Simulation summary

zinc-blende aluminium arsenide, ε<sub>biax</sub> = +2% in the (111) plane, all other strains zero by PBEsol+D4 => energy relative to the unstrained cell 9.922 meV/atom, mean in-plane stress, positive in tension 3.394 GPa
GaSnAgF<sub>6</sub> in P312, No. 149, -1% (11-20) biaxial strain by PBEsol => energy relative to the unstrained cell 0.152 meV/atom, mean in-plane stress, positive in tension -0.156 GPa
Na2LaScSeS3 in Pm, +2% biaxial strain in the (010) plane, other dimensions held by r²SCAN+rVV10 => energy relative to the unstrained cell 6.255 meV/atom, mean in-plane stress, positive in tension 2.057 GPa
rhombohedral BaTiO3 in R3m, -1.6% uniaxial strain along [1-100] by rigid-ion Morse (force field) (remark: doubtful) => energy relative to the unstrained cell 2.606 meV/atom, uniaxial stress, positive in tension -4.022 GPa
wolframite InTaO4 in P2/c, +2.25% shear strain between [100] and [010] by PBEsol => energy relative to the unstrained cell 1.365 meV/atom, shear stress 1.611 GPa
Ti<sub>3</sub>Si<sub>4</sub>C<sub>7</sub> in R3m, No. 160, -1% (10-10) biaxial strain by PET-OMat-S (machine-learned potential) => energy relative to the unstrained cell 2.850 meV/atom, mean in-plane stress, positive in tension -3.986 GPa
CoPdO<sub>2</sub> delafossite, +1.5% strain along [1-100], no Poisson relaxation by MACE-MPA-0 (machine-learned potential) => energy relative to the unstrained cell 1.240 meV/atom, uniaxial stress, positive in tension 2.350 GPa
In<sub>2</sub>S<sub>3</sub> (diindium trisulfide) in R-3c, No. 167, -0.5% (10-10) biaxial strain by r2SCAN => energy relative to the unstrained cell 0.399 meV/atom, mean in-plane stress, positive in tension -0.585 GPa
Al<sub>2</sub>InP<sub>2</sub>Sb in Cm, No. 8, +2.4% strain along [100], no Poisson relaxation by PBEsol => energy relative to the unstrained cell 5.520 meV/atom, uniaxial stress, positive in tension 2.973 GPa
GaIn<sub>2</sub>Te<sub>2</sub>Se in P-3m1, No. 164, ε<sub>biax</sub> = +3% in the (11-20) plane, all other strains zero by r²SCAN+SOC => energy relative to the unstrained cell 15.15 meV/atom, mean in-plane stress, positive in tension 2.783 GPa
Cd3Hg2Zn3S8 in P3m1, -1% biaxial strain in the (0001) plane by PBEsol => energy relative to the unstrained cell 1.463 meV/atom, mean in-plane stress, positive in tension -1.039 GPa
Mg<sub>5</sub>CaAs<sub>4</sub> in P-3m1, No. 164, -3% (10-10) biaxial strain by MACE-MPA-0 (machine-learned potential) => energy relative to the unstrained cell 11.28 meV/atom, mean in-plane stress, positive in tension -2.800 GPa
WO<sub>3</sub> (tungstia) in P-42<sub>1</sub>m, No. 113, -2.25% (100) biaxial strain by r²SCAN+rVV10 (remark: doubtful: the cells may differ in a second way, such as a distortion that only some of them made, so their differences needn't come from the stated change) => energy relative to the unstrained cell -2.519 meV/atom
Al<sub>4</sub>Ir<sub>5</sub>Ge in P4/mmm, No. 123, -2% uniaxial strain parallel to [110] by PBEsol (remark: doubtful: the k-mesh, or the interpolation on it, may be too coarse) => energy relative to the unstrained cell 2.384 meV/atom
half-Heusler IrNbGe in F-43m, No. 216, +3% uniaxial strain parallel to [111] by TM => energy relative to the unstrained cell 8.346 meV/atom, uniaxial stress, positive in tension 7.260 GPa
Sn<sub>2</sub>InAg in P4/mmm, No. 123, applied [100]–[001] shear of +6.75% by HSE06 (remark: doubtful) => energy relative to the unstrained cell 3.956 meV/atom
beta-cristobalite silicon(IV) oxide in I-42d, No. 122, applied [110]–[001] shear of +2.4% by BKS (force field) (remark: doubtful) => energy relative to the unstrained cell 2.272 meV/atom, shear stress 1.759 GPa
NiSi (nickel monosilicide) in Pmmn, No. 59, applied [010]–[100] shear of +3% by PET-MAD-S 1.6 (machine-learned potential) => energy relative to the unstrained cell 3.186 meV/atom, shear stress 3.029 GPa
BaAl<sub>2</sub>O<sub>4</sub> (barium aluminum oxide) in C2, No. 5, -3.6% uniaxial strain parallel to [001] by PET-OMat-S (machine-learned potential) => energy relative to the unstrained cell 8.151 meV/atom, uniaxial stress, positive in tension -4.043 GPa
ordered In<sub>0.5</sub>Al<sub>0.5</sub>P<sub>0.5</sub>As<sub>0.5</sub> in Pmm2, No. 25, +1.5% uniaxial strain parallel to [001] by r2SCAN => energy relative to the unstrained cell 1.166 meV/atom, uniaxial stress, positive in tension 1.048 GPa
AuRb<sub>2</sub>Cl in Cmcm, No. 63, +2.4% strain along [010], no Poisson relaxation by PBEsol => energy relative to the unstrained cell 1.518 meV/atom, uniaxial stress, positive in tension 0.543 GPa
AlNbO4 in I41md, +2.25% shear strain between [001] and [100] by TM => energy relative to the unstrained cell 1.683 meV/atom, shear stress 2.316 GPa
LaAg<sub>5</sub>Ba<sub>2</sub>Se<sub>5</sub>S in Cm, No. 8, -1% (010) biaxial strain by r2SCAN => energy relative to the unstrained cell 1.391 meV/atom, mean in-plane stress, positive in tension -0.862 GPa
ordered Hg<sub>0.5</sub>Zn<sub>0.5</sub>S in Pna2<sub>1</sub>, No. 33, +2% (001) biaxial strain by PET-MAD-S 1.6 (machine-learned potential) => energy relative to the unstrained cell 6.214 meV/atom, mean in-plane stress, positive in tension 2.179 GPa